Computed values

PtNi<sub>3</sub>Ge<sub>2</sub>Si<sub>2</sub> [Pm], (100)-plane biaxial strain: +1.5%
functional: DFT-PBE
lattice constant a: 5.353 angstrom
cell parameter along the b axis: 3.521 angstrom
cell parameter along the c axis: 5.948 angstrom
density ρ: 8.482 g/cm³
mean distance to the closest neighbouring atom: 2.370 angstrom
minimum distance from Pt to its nearest neighbors: 2.478 angstrom